{"formula": "amorphous SiO2 surface with OH at an areal density of 4.1 nm⁻²", "case": "intact adsorbed dicobalt hexacarbonyl tert-butylacetylene, coverage 0.69 × 10¹⁴ cm⁻²", "xc": "r2SCAN on r2SCAN+rVV10 geometries", "remark": "one small patch, and a learned potential made the glass; the surface is metastable, as it has a lower form", "shift of the vacuum level by the adsorbate (relative to the adsorbate-free surface) [eV]": 0.21}